Simulation summary

SiGe (Imm2) (-1% biaxial strain in the (001) plane) was studied in DFT (PBE), where its softest optical mode frequency at q = 0 (negative if unstable) equals 54.24 cm-1.
Within PET-MAD-S 1.6 (machine-learned potential), CuAl3 (Pm-3m) is found to have a softest optical mode frequency at q = 0 (negative if unstable) of 114.4 cm-1.
Within DFT (PBE), AlInN2 (R-3m, #166) is found to have a softest optical mode frequency at q = 0 (negative if unstable) of 176.5 cm-1.
Al2Zn3Ge3N8 (Cmm2, #35) was studied in PET-OMAD-S (machine-learned potential), where its softest optical mode frequency at q = 0 (negative if unstable) equals 110.5 cm-1.
MnMgO2 (P3m1, #156) was studied in SevenNet-0 (machine-learned potential), where its softest optical mode frequency at q = 0 (negative if unstable) equals 51.53 cm-1.
B2 NiAl (Pm-3m) (-0.8% uniaxial strain along [001]) was studied in PET-OMat-S (machine-learned potential), where its softest optical mode frequency at q = 0 (negative if unstable) equals 293.6 cm-1.
CoMn3 (P4/mmm, #123) was studied in PET-OMat-S (machine-learned potential), where its softest optical mode frequency at q = 0 (negative if unstable) equals 53.43 cm-1.
Within vdW-DF-cx, NbZrCN (P4/mmm, #123) (-1.5% uniaxial strain along [001], other dimensions held) is found to have a softest optical mode frequency at q = 0 (negative if unstable) of 209.3 cm-1.